Computed values

Formula  Space group  Method  Formation energy referenced to the Pmmm phases of Fr₃RbAg₄ and Fr₃RbCu₄ [meV atom⁻¹]
Ag₃CuFr₃Rb  Fmmm  DFT-HSE06  1.587